Calculations on diffusion of B along the (20-21)[1-210] symmetric tilt GB in hcp Ru with RPBE (remark: the same calculation in r2SCAN missed its lab check) yield a segregation energy relative to the most stable site in bulk Ru (negative = favourable) of -1.44 eV.